With optB88-vdW//r2SCAN+rVV10, we obtain for the reaction O-H* + Mo(PhEt)2 → O-Mo(PhEt)(PhEt·H)* (Mo(PhEt)2 = bis(ethylbenzene)molybdenum) at a full inhibitor layer of acetic acid (bound by AcOH + OH* → C2H3O2* + H2O; 3.4 per nm²), less one molecule per cell, on amorphous SiO$_2$ film surface with an areal OH density of 4.1/nm² (1.45 nm² surface unit cell) (remark: not checked against measurements; a structure isn't fully relaxed; an unconfirmed saddle; one patch of a glass that a learned potential made; the slab has a lower form) an activation barrier relative to the adsorbed state of 1.85 eV. Calculations on the reaction C4H9S* → C4H8 + SH* at a full inhibitor layer of butanethiol (bound by BuSH + NH2* → C4H9S* + NH3; 3.4 per nm²) on (NH$_2$ + H)/Si(100)-(2×1) (1 NH$_2$ and 1 H per dimer, all NH$_2$ on the same side of the row) (1.18 nm² surface unit cell) with rev-vdW-DF2//r2SCAN+rVV10 (remark: r2SCAN+rVV10 missed its lab check on layers' densities and losses) yield an activation energy of 2.39 eV, an energy change of reaction, with the products still adsorbed of 0.75 eV, a ΔE$_{rxn}$ to the separated products of 1.19 eV and an energy required to desorb the gaseous product of 0.44 eV.